Simulation summary

With r2SCAN, we obtain for LaCuO3 (R-3c) (+2% uniaxial strain along [11-20], other dimensions held) a density of states N(E) averaged over approximately E$_{F}$ ± 0.2 eV of 0.260 states/eV per atom, an E(ε) − E(0) of 3.221 meV/atom and an applied uniaxial stress (σ > 0 for tension) of 4.898 GPa.
With LDA, we obtain for Cr1 Nb7 (I4/mmm, tetragonal) a density of states N(E) averaged over approximately E$_{F}$ ± 0.2 eV of 1.269 states/eV per atom.
With PBEsol, we obtain for Rh1 Zr8 (I4/mmm, tetragonal) (remark: doubtful) a density of states N(E) averaged over approximately E$_{F}$ ± 0.2 eV of 1.388 states/eV per atom.
Calculations on Fe2 Ni3 V1 (P4/mmm, tetragonal) ((001)-plane biaxial strain: +1.6%) with r2SCAN yield a density of states N(E) averaged over approximately E$_{F}$ ± 0.2 eV of 0.677 states/eV per atom, an electron spin polarization in an energy window around E$_{F}$ of -23.90 % and a highest spin magnetic moment among all atomic sites of 2.874 μ_B.
Calculations on VMnCoPt (Pmmm) with mBEEF (remark: doubtful) yield a density of states N(E) averaged over approximately E$_{F}$ ± 0.2 eV of 0.499 states/eV per atom, a Fermi velocity averaged over the Fermi surface of 4.068 10⁵ m/s, an electron spin polarization in an energy window around E$_{F}$ of -67.13 % and a highest spin magnetic moment among all atomic sites of 3.213 μ_B.
Calculations on Al3 Re1 Si2 Zr3 (P$\bar{6}$2m, hexagonal) with r2SCAN yield a density of states N(E) averaged over approximately E$_{F}$ ± 0.2 eV of 0.508 states/eV per atom, a modulus of rigidity (Hill average) of 87.79 GPa, an isotropic Young's modulus in the Voigt–Reuss–Hill (VRH) scheme of 217.5 GPa, an elastic stiffness coefficient c$_{11}$ of 236.6 GPa, an elastic stiffness coefficient c$_{12}$ of 73.13 GPa and an elastic stiffness coefficient c$_{13}$ of 94.67 GPa.
Calculations on beta-CeZnPO with r2SCAN yield a density of states N(E) averaged over approximately E$_{F}$ ± 0.2 eV of 0.310 states/eV per atom, an electron spin polarization in an energy window around E$_{F}$ of 99.42 % and a highest spin magnetic moment among all atomic sites of 0.928 μ_B.
With r2SCAN, we obtain for In1 Nb2 O6 (C2/m, monoclinic) (under 4 GPa) a density of states N(E) averaged over approximately E$_{F}$ ± 0.2 eV of 0.445 states/eV per atom.
With PBEsol, we obtain for Ag1 Mg4 Pd2 Rh1 (R$\bar{3}$m, rhombohedral) ((11$\bar{2}$0)-plane biaxial strain: +1.5%) a density of states N(E) averaged over approximately E$_{F}$ ± 0.2 eV of 0.422 states/eV per atom, an E(ε) − E(0) of 3.625 meV/atom and an average of the two in-plane principal stresses (tension taken as positive) of 2.431 GPa.
Calculations on NiAs-type NbS (P6$_{3}$/mmc, hexagonal) (uniaxial strain ∥ [1$\bar{1}$00]: +3%, transverse dimensions constant) with WC yield a density of states N(E) averaged over approximately E$_{F}$ ± 0.2 eV of 0.683 states/eV per atom and a Fermi velocity averaged over the Fermi surface of 5.062 10⁵ m/s.
With PBEsol, we obtain for Cu3 Ta1 Zr2 (P4/mmm, tetragonal) a density of states N(E) averaged over approximately E$_{F}$ ± 0.2 eV of 0.999 states/eV per atom, a modulus of rigidity (Hill average) of 31.69 GPa, an isotropic Young's modulus in the Voigt–Reuss–Hill (VRH) scheme of 88.79 GPa, an elastic stiffness coefficient c$_{11}$ of 167.9 GPa, an elastic stiffness coefficient c$_{12}$ of 144.6 GPa and an elastic stiffness coefficient c$_{13}$ of 135.0 GPa.
With r2SCAN, we obtain for Mo1 S2 Se2 Sn1 (C2/m, monoclinic) (in the HfSnS$_{2}$Se$_{2}$ lattice) a density of states N(E) averaged over approximately E$_{F}$ ± 0.2 eV of 0.391 states/eV per atom.
Calculations on Bi1 O1 Sb1 Zn1 (P4/nmm, tetragonal) with LAK yield a density of states N(E) averaged over approximately E$_{F}$ ± 0.2 eV of 0.159 states/eV per atom.
With BLYP, we obtain for Cd3 La3 Rh1 Sn2 (P$\bar{6}$2m, hexagonal) (in the La$_{3}$RhIn$_{3}$Sn$_{2}$ lattice) a density of states N(E) averaged over approximately E$_{F}$ ± 0.2 eV of 0.661 states/eV per atom.
With SCAN, we obtain for Hg1 Pb2 Te3 (Immm, orthorhombic) a density of states N(E) averaged over approximately E$_{F}$ ± 0.2 eV of 0.314 states/eV per atom.
Calculations on Si1 W1 (P2$_{1}$3, cubic) with PBEsol yield a density of states N(E) averaged over approximately E$_{F}$ ± 0.2 eV of 0.574 states/eV per atom.
With optB88-vdW, we obtain for Rh1 Ta1 (P2$_{1}$/m, monoclinic) a density of states N(E) averaged over approximately E$_{F}$ ± 0.2 eV of 0.678 states/eV per atom and a Fermi velocity averaged over the Fermi surface of 4.659 10⁵ m/s.
Calculations on Cr4 Ta1 W4 (I4/mmm, tetragonal) with PBEsol yield a density of states N(E) averaged over approximately E$_{F}$ ± 0.2 eV of 0.554 states/eV per atom.
Calculations on Gd2 Ni1 Zn3 (Pmm2, orthorhombic) with r2SCAN yield a density of states N(E) averaged over approximately E$_{F}$ ± 0.2 eV of 0.691 states/eV per atom, an electron spin polarization in an energy window around E$_{F}$ of 13.26 % and a highest spin magnetic moment among all atomic sites of 6.936 μ_B.
With PBEsol, we obtain for Al2 As3 In2 N1 (Pmm2, orthorhombic) (in the In$_{2}$Al$_{2}$NP$_{3}$ lattice) a density of states N(E) averaged over approximately E$_{F}$ ± 0.2 eV of 0.033 states/eV per atom.
With HSE06, we obtain for C1 Ca6 Mg2 N1 (P4/mmm, tetragonal) (under 0.5 GPa) a density of states N(E) averaged over approximately E$_{F}$ ± 0.2 eV of 0.660 states/eV per atom.
Calculations on Ir3 Mo1 Ti4 (I4/mmm, tetragonal) with rev-vdW-DF2 yield a density of states N(E) averaged over approximately E$_{F}$ ± 0.2 eV of 0.566 states/eV per atom.
With HSE03, we obtain for Al1 Cu4 Ni2 (R3m, rhombohedral) ((0001)-plane biaxial strain: -2.4%) a density of states N(E) averaged over approximately E$_{F}$ ± 0.2 eV of 0.305 states/eV per atom and a highest spin magnetic moment among all atomic sites of 1.063 μ_B.
Calculations on TaMnPd6 (P4/mmm) with r2SCAN yield a density of states N(E) averaged over approximately E$_{F}$ ± 0.2 eV of 0.283 states/eV per atom, an electron spin polarization in an energy window around E$_{F}$ of 19.29 %, a modulus of rigidity (Hill average) of 86.73 GPa, an isotropic Young's modulus in the Voigt–Reuss–Hill (VRH) scheme of 225.4 GPa, an elastic stiffness coefficient c$_{11}$ of 272.0 GPa and an elastic stiffness coefficient c$_{12}$ of 150.9 GPa.